DFT results

| Compound | Symmetry | Case | Theory | Result | experiment |
|---|---|---|---|---|---|
| cubic TiAg3Se4 | #215 | - | MACE-MPA-0 (machine-learned potential) | Hill-averaged shear modulus G_H 7.61 GPa; modulus of elasticity (Hill average) 19.56 GPa; elastic tensor component C11 28.37 GPa; elastic tensor component C12 8.64 GPa; elastic tensor component C44 6.39 GPa; Hill-averaged Poisson ratio 0.286 | - |
| 4H-carborundum | - | under 5 GPa pressure | r2SCAN | Hill-averaged shear modulus G_H 208.2 GPa; modulus of elasticity (Hill average) 487.5 GPa; elastic tensor component C11 554.6 GPa; elastic tensor component C12 126.5 GPa; elastic tensor component C13 62.25 GPa | SiC (4-layer polytype, P63mc) at ambient pressure: Young's modulus = 453 GPa (ceramic, mixed 4H/6H, powder with 1.69 wt% O, 3.20 g/cm3); SiC (4H, P63mc) at ambient pressure: C13 = 52 GPa (300 K); SiC (hexagonal (4H, 6H), P63mc) at ambient pressure: C11 = 502 GPa (single crystal, one value given for both 4H and 6H), C12 = 95 GPa (single crystal, one value given for both 4H and 6H); SiC (phase not stated) at ambient pressure: shear modulus = 192 GPa (ceramic, armour-grade tile, density 3.154 g/cm3, ultrasonic) |